Simulation summary

According to r²SCAN+rVV10, an individual Pd atom on the (100) surface of Pt has a distance to the nearest Pt atom (at the easiest hop's saddle) of 2.49 Å, a height above the clean surface's outermost atom (at the easiest hop's saddle) of 1.94 Å, a Bader charge (at the easiest hop's saddle) of 0.15 e and a magnitude of its Hirshfeld spin moment (at the easiest hop's saddle) of 0.00 μB.